When beta-tridymite silicon(IV) oxide is calculated with LDA+U, the electron band mass is 3.32 m₀. Measurements on SiO2 (amorphous) find an electron mass of 0.5 m_e (film, tunnelling effective mass, thermally grown thin oxide, Fowler-Nordheim tunnelling).

We ran rVV10 on Ta2NiCl12 [P-1, triclinic] (remark: doubtful) and found that its electron band mass is 4.23 m₀.

When C7H7NO2Se4 [P21/c, monoclinic] is calculated with r2SCAN+D3(BJ) (remark: doubtful), the electron band mass is 3.20 m₀.

When C6H6B2F2O4 [P-1, triclinic] is calculated with DFT (LDA), the electron band mass is 1.46 m₀.

When C7H6N2 [P21] (at 2 GPa) is calculated with r2SCAN+D3(BJ), the electron band mass is 2.53 m₀.

We ran SCAN on Ba2SrZr3O9 [Pmm2] (remark: doubtful: the result may have an error that comes from the set-up or the analysis) and found that its electron band mass is 0.53 m₀.

When InB2Al4N7 [R3m, rhombohedral] is calculated with DFT (PBEsol), the electron band mass is 0.54 m₀.

We ran DFT (PBEsol) on LiYbS2 [R-3m] and found that its electron band mass is 0.41 m₀.

We ran rVV10 on C4H12I4N2 [P-1, triclinic] (at 9 GPa) and found that its electron band mass is 0.67 m₀.

We ran DFT (PBEsol) on AgBC4N4 (silver tetracyanoborate) [P-43m, cubic] and found that its electron band mass is 2.76 m₀.

We ran TASK on cadmium tin diphosphide chalcopyrite and found that its electron band mass is 0.11 m₀. When CdSnP2 (I-42d) is measured, the electron mass is 0.035 m_e (density-of-states).

We ran DFT (PBEsol) on ordered Pb2ZnS1.5Te1.5 [P3m1, trigonal] (at 3 GPa) and found that its electron band mass is 0.63 m₀.